DFT results

Compound & Symmetry & System & Theory & Result \\
\hline
BaAuSbTe3 & P21/m, monoclinic & substitutional bismuth on the tellurium site (BiTe) (next to 1 Au and 2 Sb), 1 in every 12 substituted & PET-MAD-S 1.6 (machine-learned potential) & substitutional energy 1.1 eV \\
YRh3Sn2 & P6mm, hexagonal & - & SCAN+rVV10 & average DOS within approximately ±0.4 eV of the Fermi level 0.316 states/eV per atom \\
V3W3Mo & P-1, triclinic & (001)-oriented surface, film 12.1 angstroms in thickness & r2SCAN & surface energy 3.7 J m-2 \\
SrRhCoO6 & P312, trigonal & - & r2SCAN & average DOS within approximately ±0.4 eV of the Fermi level 0.392 states/eV per atom; spin polarization P close to the Fermi level -74.51 %; largest local spin magnetic moment μ_spin 1.047 μ_B \\